Calculated properties

Compound & Space group & Functional & Remark & Result \\
\hline
hexagonal AuIrS₂ & #194 & r2SCAN meta-GGA & - & occupation n_5d per Au atom 9.6; gold 5d band centre (filled states only, valence band top at zero) -3.21 eV; occupation n_5d per Ir atom 7.6; iridium 5d band centre (filled states only, valence band top at zero) -2.72 eV; occupation n_3p per S atom 4.4; sulfur 3p band centre (filled states only, valence band top at zero) -4.46 eV \\
monoclinic HfVF₆ & #12 & r2SCAN+U & - & magnitude of the V quadrupole coupling constant 0.019 MHz; V NQR frequency ν_NQR (highest line) 0.004 MHz \\
trigonal ZrVCl₆ & #163 & r2SCAN+U+rVV10 & - & mean Bader charge on zirconium atoms 2.44 e; mean Bader charge on vanadium atoms 1.46 e; mean Bader charge on chlorine atoms -0.65 e \\
tetragonal FrAuCl₃ & #139 & r2SCAN+rVV10 & - & mean Bader charge on francium atoms 0.89 e; mean Bader charge on gold atoms 0.62 e; mean Bader charge on chlorine atoms -0.51 e \\
tetragonal Pd₉Cu₂Sn & #123 & r2SCAN meta-GGA & - & volume-normalised absorption cross-section of a small spherical particle in water over 400–700 nm 18 μm²/μm³; volume-normalised absorption cross-section of a small spherical particle in water over 700–1350 nm 3.8 μm²/μm³ \\
La6SnS5 & C2/m & r2SCAN+rVV10 & - & C11 130 GPa; C12 41.4 GPa; C13 59.5 GPa; C22 131 GPa; C23 59.3 GPa; C33 112 GPa \\
monoclinic La₃Co₂Ni₄ & #12 & r2SCAN meta-GGA & - & d ln M/d ln V 1.12; bulk modulus of elasticity 85.2 GPa \\
rhombohedral Eu₃Pt₂ & #148 & r2SCAN meta-GGA & - & average Bader volume per Eu atom 22.8 Å³; average Bader volume per Pt atom 33.1 Å³ \\
K2PuSbS4 & P2/m & r2SCAN+rVV10 & - & b-axis hole effective mass 1.8 m₀; hole effective mass at 2° from the a axis 38 m₀ \\
triclinic CuPdPuO₆ & #2 & r2SCAN+U & - & mean Bader charge on copper atoms 1.31 e; mean Bader charge on palladium atoms 1.46 e; mean Bader charge on plutonium atoms 2.65 e; mean Bader charge on oxygen atoms -0.90 e \\
orthorhombic YIrZn₂ & #62 & r2SCAN meta-GGA & - & occupation n_4d per Y atom 2.3; Y 4d-band center vs. E_F (occupied states) -2.76 eV; occupation n_5d per Ir atom 8.4; Ir 5d-band center vs. E_F (occupied states) -2.70 eV; occupation n_3d per Zn atom 9.9; Zn 3d-band center vs. E_F (occupied states) -7.30 eV \\
orthorhombic Fe₆Pd₅Au & #71 & r2SCAN meta-GGA & - & magnetic moment at the Au site 0.13 μB \\
NbVSe4 & P2/m & r2SCAN+rVV10 & - & Fermi-level DOS projected onto Nb 4d orbitals (per eV per Nb atom) 0.33; Fermi-level DOS projected onto V 3d orbitals (per eV per V atom) 0.64; Fermi-level DOS projected onto Se 4p orbitals (per eV per Se atom) 0.13 \\
Cs6Bi4O9 & P-1 & r2SCAN meta-GGA & - & C11 36.6 GPa; C12 12.2 GPa; C13 15.3 GPa; C22 44.9 GPa; C23 13.5 GPa; C33 29.8 GPa \\
hexagonal CaZnGa & #194 & r2SCAN meta-GGA & - & hyperbolic bandwidth 0.00 eV; interband ε_2 averaged over 800–2500 nm 30 \\
hexagonal RbPbIO₆ & #182 & r2SCAN meta-GGA & - & average Bader volume per Rb atom 27.4 Å³; average Bader volume per Pb atom 14.7 Å³; average Bader volume per I atom 8.7 Å³; average Bader volume per O atom 16.8 Å³ \\
GdTaSi & P4/nmm & r2SCAN meta-GGA & - & bulk resistivity times mean free path along the axis where the product is largest 84.5 ×10⁻¹⁶ Ω m²; current spin polarisation P 24 % \\
K6AuCl5 & C2/m & HSE06 hybrid DFT & - & calculated direct band gap 4.81 eV; calculated band gap including spin-orbit coupling 4.67 eV; calculated lowest direct energy gap with spin–orbit effects 4.69 eV \\
C10H8Br4Cu2S8 & P21/c & r2SCAN+rVV10 & - & hyperbolic bandwidth 0.28 eV; interband ε_2 averaged over 800–2500 nm 2.2 \\
tetragonal La₂Au₃InGe₄ & #115 & r2SCAN meta-GGA & - & real part of the dielectric function at 633 nm -0.25; absorptive part ε_2 of the complex permittivity for 633 nm light 22 \\
tetragonal Y₄Pd₁₅Sb & #123 & r2SCAN meta-GGA & - & real part of the dielectric function at 633 nm 8.8; absorptive part ε_2 of the complex permittivity for 633 nm light 18 \\
triclinic RbAg₂MnCl₆ & #2 & r2SCAN+U+rVV10 & - & maximum spin moment within an atomic sphere 4.46 μB \\
monoclinic Y₅TeSe₄ & #12 & r2SCAN+rVV10 & - & spectral reflectance R(λ) at 450 nm 16 %; spectral reflectance R(λ) at 550 nm 48 %; spectral reflectance R(λ) at 633 nm 66 %; spectral reflectance R(λ) at 650 nm 69 % \\
RbNd(CO3)2 & C2/c & r2SCAN meta-GGA & 4f levels left out & distance to the convex hull 0.0 meV per atom; D_calc 4.01 g/cm³ \\